Calculated properties

layer of In2AsSb on +0.5%-strained GaInAs2, starting with the cation plane by VASP (PBE) (remark: positive if it keeps its carrier in the second material) → valence band offset (VBO) -0.559 eV, conduction-band discontinuity ΔEC 0.0444 eV
HoOF (R-3m) by DFT-HSE06 (remark: 4f levels left out) → calculated min. direct gap 6.80 eV